- Zn4Pt5W [P4/mmm, tetragonal]: DFT-r2SCAN real permittivity ε′ at 633 nm -7.9, absorptive part ε_2 of the complex permittivity for 633 nm light 21
- Pt3NiLa2Ge4 [P-4m2, tetragonal]: DFT-r2SCAN real permittivity ε′ at 633 nm -2.4, absorptive part ε_2 of the complex permittivity for 633 nm light 12